## C10H12N2O2 (space group P-1)
r²SCAN+rVV10 results
occupation n_2p per N atom: 3.5
centroid of the occupied N 2p PDOS (E_VBM = 0): -5.42 eV

## Fr2TlGaF6 (space group Fm-3m)
r2SCAN meta-GGA results
occupation n_4p per Ga atom: 0.6
centroid of the occupied Ga 4p PDOS (E_VBM = 0): -3.92 eV
occupation n_2p per F atom: 5.7
centroid of the occupied F 2p PDOS (E_VBM = 0): -2.30 eV

## C4H4BaO6 (space group P212121)
r²SCAN+rVV10 results
occupation n_2p per O atom: 4.8
centroid of the occupied O 2p PDOS (E_VBM = 0): -3.01 eV

## LaRuIrGe2 (space group I-4m2)
r2SCAN meta-GGA results
occupation n_5d per La atom: 2.1
EF-referenced center of mass of the occupied La 5d partial DOS: -2.89 eV
occupation n_4f per La atom: 0.2
EF-referenced center of mass of the occupied La 4f partial DOS: -2.09 eV
occupation n_4d per Ru atom: 7.5
EF-referenced center of mass of the occupied Ru 4d partial DOS: -2.38 eV

## Sc2MoMn (space group P4mm)
r2SCAN meta-GGA results
occupation n_3d per Sc atom: 1.8
EF-referenced center of mass of the occupied Sc 3d partial DOS: -1.15 eV
occupation n_4d per Mo atom: 5.5
EF-referenced center of mass of the occupied Mo 4d partial DOS: -2.09 eV
occupation n_3d per Mn atom: 5.7
EF-referenced center of mass of the occupied Mn 3d partial DOS: -2.43 eV

## PbI2 (space group P63mc)
r²SCAN+rVV10 results
occupation n_6s per Pb atom: 2.0
centroid of the occupied Pb 6s PDOS (E_VBM = 0): -6.91 eV
occupation n_6p per Pb atom: 1.6
occupation n_5p per I atom: 5.3
centroid of the occupied I 5p PDOS (E_VBM = 0): -1.56 eV

## ZrTaNbIr (space group F-43m)
r2SCAN meta-GGA results
occupation n_4d per Zr atom: 3.1
EF-referenced center of mass of the occupied Zr 4d partial DOS: -2.30 eV
occupation n_5d per Ta atom: 3.9
EF-referenced center of mass of the occupied Ta 5d partial DOS: -2.21 eV
occupation n_4d per Nb atom: 4.5
EF-referenced center of mass of the occupied Nb 4d partial DOS: -1.55 eV

## NaLi4Cu3F12 (space group Im-3)
r2SCAN meta-GGA results
occupation n_3d per Cu atom: 8.9
EF-referenced center of mass of the occupied Cu 3d partial DOS: -2.05 eV
occupation n_2p per F atom: 5.7
EF-referenced center of mass of the occupied F 2p partial DOS: -3.42 eV